First-principles data

| Formula | Symmetry | Method | Mean density of states in a window of roughly ±0.2 eV centred on EF [states/eV per atom] |
|---|---|---|---|
| Zr3Pt2Si4 | C2/m | r2SCAN meta-GGA | 0.275 |